First-principles data

amorphous InGaZnO4, Zn atom (bonded to 5 O; 3.61 Å from the defect) at an O vacancy (charge 0; the missing O was bonded to 3 In and 1 Zn; nearest metals In at 1.5 Å, In at 2.0 Å, In at 2.4 Å, Zn at 2.5 Å and Zn at 3.1 Å)
functional: r²SCAN
remark: such values missed their lab check; a learned potential made the glass; the sign means little, as η is near 1
C_Q (e²qQ/h) of ⁶⁷Zn: 24.3 MHz
EFG asymmetry parameter η: 0.95